DFT results

At the r2SCAN level, dilute-limit Mn incorporation in rock-salt TiN shows a heat of solution of Mn on Ti's site of 0.04 eV, a heat of solution of Mn on Ti's site at saturation of 0.32 eV, a change of volume by one atom of Mn on Ti's site of 1.1 Å³ and a binding energy of Mn on Ti's site with a vacancy of -0.10 eV.

According to RPBE, a (10-10) slab of platinum indium antimonide Pt2InSb (space group P-6m2) has an adsorption energy of CO by RPBE of -0.72 eV.

According to r2SCAN+rVV10, the intermetallic NbBe (221) surface (space group Pm-3m) has a work function of 4.01 eV.

At the RPBE level, a (100) slab of vanadium ruthenium silicide VRu4Si3 (space group P4/mmm) (remark: on the VRu2Si side of (100), next to Ru and V, at a higher saddle than the lowest, with the bond at 1.24 Å) shows a transition-state energy for splitting H2 in RPBE of 0.00 eV.

At the HSE06 level, the lithium bismuth bromide LiBiBr4 (space group C2/m) shows a calculated band gap of 3.02 eV.

At the r2SCAN+rVV10 level, V_Ag⁰ in rubidium silver telluride RbAg3Te2 (space group C2/m) (silver-rich environment) shows a defect formation energy of 0.39 eV.

According to r2SCAN, intermetallic Mn3Pd5Sn2 (space group R-3m) has a largest atomic moment of 4.20 μB, a magnetisation of 0.00 T, a size of the spin polarisation at Fermi level of 0.00 % and a lead of parallel spins over the best other order of -28 meV per magnetic atom.

At the r2SCAN+rVV10 level, the zirconium tantalum carbide ZrTa2C (space group Cmmm) shows a density of 11.97 g/cm³, an energy above competing phases of 71 meV/atom, a cohesive energy of 8.08 eV/atom and a states at Fermi level of 0.53 per eV per atom.

According to r2SCAN, intermetallic MnFeCo2 (space group P4/mmm) has a largest atomic moment of 3.12 μB, a magnetisation of 2.30 T, a size of the spin polarisation at Fermi level of 51 % and a lead of parallel spins over the best other order of 191 meV per magnetic atom.

At the the study of a defect in HSE06 (with r2SCAN+rVV10's lattice and size correction) level, V on As's site in SbAsSe3 (space group Pnma) shows a defect's donor level by HSE06, below the conduction-band bottom of 0.98 eV, a defect's acceptor level by HSE06, above the valence-band top of 0.67 eV and a defect's deepest level by HSE06, from the nearer band edge of 0.32 eV.

At the r2SCAN level, the sodium rhenium nitride Na3ReN3 (space group P21/c) shows a density of 4.69 g/cm³, an energy above competing phases of -14 meV/atom and a cohesive energy of 4.06 eV/atom.

At the r2SCAN level, the (0001) surface of 4Hb-TaS2 (space group P63/mmc) shows an adsorption energy of H by r2SCAN of 0.04 eV.